Formula & System & Theory & Remark & Distance from the Ta atom to its nearest neighbour, N (charge +5) [Å] & Distance from the Ta atom to its nearest neighbour, N (charge +4) [Å] & Distance from the Ta atom to its nearest neighbour, N (charge +1) [Å] \\
\hline
cubic BN & Ta$_\text{i}$ center & DD-RSH-CAM & the guest may have taken a host atom's site & 1.82 & 1.83 & 1.83 \\